DFT results

Compound  Symmetry  System  Theory  Remark  ΔE$_{sub}$ [eV]
Bi$_{3}$SbTe$_{6}$  P2$_{1}$/m, monoclinic  Sn$_\text{Bi}$ defect (site 2 of 3), 1 of 12 replaced  r²SCAN  -  0.35
ScCu$_{5}$Ga$_{7}$  Cm, monoclinic  Al$_\text{Ga}$ defect (next to 4 Cu, 9 Ga and 1 Sc), 1 of 14 replaced  PET-MAD-S 1.6 (machine-learned potential)  -  -0.11
ZnIn$_{2}$SnAs$_{4}$  I$\bar{4}$2m, tetragonal  Ge$_\text{As}$ defect, 1 of 16 replaced  MACE-MPA-0 (machine-learned potential)  -  0.73
Cd5Hg3S4Se4  R3m  Cl substituting for Se (site 2 of 4), 1 in 12  r²SCAN  -  -0.26
Au$_{3}$NbTe$_{4}$  P$\bar{4}$3m, cubic  As$_\text{Te}$ defect, 1 of 16 replaced  PBEsol  doubtful  0.62
Zr2InAl  P4/mmm  Cd substituting for Al, 1 in 8  PBEsol  -  0.75
Ta$_{2}$V$_{3}$Ni  R$\bar{3}$m, rhombohedral  Mn$_\text{Ta}$ defect, 1 of 8 replaced  r²SCAN  doubtful: it includes the strain energy of another functional's geometry  0.76
MgRh2NiN  P4/mmm  Ga substituting for Ni, 1 in 6  vdW-DF-C09  doubtful: it includes the strain energy of another functional's geometry  0.44
CV2  P-3m1  Ru substituting for V, 1 in 18  HSE06  doubtful: it includes the strain energy of another functional's geometry  1.10
Pb3O4  P42/mbc  Al substituting for Pb (3-fold site), 1 in 12  HSE06  -  -2.87
BaSi4O9  P-6c2  S substituting for O (3-fold site), 1 in 18  r²SCAN  doubtful  4.24
rhombohedral BaBiO3  R-3  Mn substituting for Bi (site 2 of 2), 1 in 6  r²SCAN+rVV10  doubtful: it includes the strain energy of another functional's geometry  -2.37
Ni$_{4}$AgCu$_{4}$Sn$_{3}$  Cm, monoclinic  Ga$_\text{Sn}$ defect (next to 2 Ag, 6 Cu and 4 Ni), 1 of 9 replaced  optPBE-vdW  -  -0.46
Hf$_{6}$MnAs$_{2}$  P$\bar{6}$2m, hexagonal  P$_\text{As}$ defect, 1 of 6 replaced  HSE06  -  -0.24
Zr$_{4}$NiSn  P4/mcc, tetragonal  Cd$_\text{Sn}$ defect, 1 of 4 replaced  r²SCAN  -  1.30
AuCuAl  Ama2, orthorhombic  In$_\text{Au}$ defect, 1 of 12 replaced  r²SCAN+SOC  doubtful: it includes the strain energy of another functional's geometry  1.03